When La2EuS4 (I-42d) is calculated with DFT-r2SCAN, the CBM effective mass is 0.58 m₀. When BaCrOsO6 (P312) is calculated with DFT-r2SCAN, the CBM effective mass is 0.95 m₀. We ran r2SCAN+U on MnTaV2O8 (manganese tantalum vanadium oxide) (Cmmm) and found that its CBM effective mass is 2.20 m₀. When KMg4As3 (potassium magnesium arsenide) (R-3m) is calculated with r2SCAN+rVV10, the CBM effective mass is 0.29 m₀. When Rb2Zn3O4 (C2/c) is calculated with DFT-r2SCAN, the CBM effective mass is 0.31 m₀. When Ca2MnSbO6 (P-1) is calculated with r2SCAN+U, the CBM effective mass is 2.10 m₀. We ran r2SCAN+rVV10 on AgBiSnS3 (silver bismuth tin sulfide) (P2_1/m) and found that its CBM effective mass is 0.39 m₀. When Rb2AgCdF6 (rubidium silver cadmium fluoride) (I4/mmm) is calculated with DFT-r2SCAN, the CBM effective mass is 3.00 m₀. When TlGdSe2 (thallium gadolinium selenide) (R-3m) is calculated with r2SCAN+rVV10, the CBM effective mass is 1.30 m₀. We ran DFT-r2SCAN on ordered Zr0.5Ti0.5O2 (I4_1/a) and found that its CBM effective mass is 2.70 m₀. We ran r2SCAN+rVV10 on AlSbI6 (C2/m) and found that its CBM effective mass is 1.10 m₀. We ran DFT-r2SCAN on LiEu2RuO6 (P21/c) and found that its CBM effective mass is 20.00 m₀.